Simulation summary

At the r²SCAN level, a Ga atom (bonded to 4 O; 3.96 Å from the defect) at an O vacancy holding one H (charge -1; as H on metal; the missing O was bonded to 3 In and 1 Ga; nearest metals Ga at 1.5 Å, Zn at 1.9 Å, Ga at 2.2 Å, Zn at 3.2 Å and Ga at 3.3 Å) in InGaZnO4 with an amorphous structure (remark: such values missed their lab check; a learned potential made the glass; metals trap two of the electrons, and in HSE06 such forms are almost never as stable as charge +1) shows a quadrupole coupling C_Q of ⁷¹Ga of -14.2 MHz and a field-gradient asymmetry η of 0.57.